First-principles data

OFR2 gives TiNi<sub>2</sub>Pb (space group Fm-3m) an E<sub>form</sub> of -0.16 eV per atom. r²SCAN predicts that Hg<sub>2</sub>ZnSTe<sub>2</sub> (space group Cm) has an E<sub>form</sub> of -0.35 eV per atom. r²SCAN gives diphosphorus pentaselenide (P<sub>2</sub>Se<sub>5</sub>) (space group Fdd2) an E<sub>form</sub> of 0.00 eV per atom. DFT-LDA gives HgZn<sub>4</sub>STe<sub>4</sub> (space group R3m) (remark: doubtful: it includes the strain energy of another functional's geometry) an E<sub>form</sub> of -0.36 eV per atom.